compound & space group & case & theory & remark & computed VBM–CBM gap [eV] \\
\hline
(010) CuNbTe$_2$ surface & P2$_1$/m & 3.8-Å-thick slab & r2SCAN+SOC & doubtful: the gap is so narrow that the bands may be crossed or inverted & 0.02 \\
Mo$_2$SSe$_3$ & Pmn2$_1$ & - & SCAN+rVV10 & - & 0.99 \\
ScLu$_3$Ge$_4$ & Cm & - & SOGGA & - & 0.00 \\
In$_2$Zn$_2$MgO$_6$ & Cm & - & r2SCAN+D4 & - & 0.98 \\